DFT results

Formula  Space group  System  Theory  Remark  Axial hyperfine parameter b of ⁹¹Zr (defined by A∥ = a + 2b) [MHz]
monoclinic ZrO2  P21/c  Be on Zr's site, charge -1, spin 1/2, about C1 symmetry, nucleus: Zr with 7 O at 2.03 to 2.38 Å, 2.12 Å from the atom with the most spin  PBEsol on HSE06 geometries  this charge is never the stable one; the isotropic part lacks core polarization  -2.01
HfZrO₄  Pc  H in an interstitial position next to a W substitutional on Hf, polar orthorhombic phase, Hf and Zr in alternate (001) planes, charge 0, spin 1/2, about C1 symmetry, nucleus: Zr with 7 O at 2.04 to 2.26 Å, 3.49 Å from the atom with the most spin  r2SCAN on HSE06 geometries  hardly checked against measurements for such a metal; the isotropic part lacks core polarization; in a test radical the isotropic part was over 25% off the all-electron value  0.38